1. KLiRu2O8 (C2/m): r²SCAN net magnetic moment 0.17 μB/atom
2. thallium silver manganese bromide (TlAgMnBr4) (P21/m, No. 11): r²SCAN+U+rVV10 net magnetic moment 0.00 μB/atom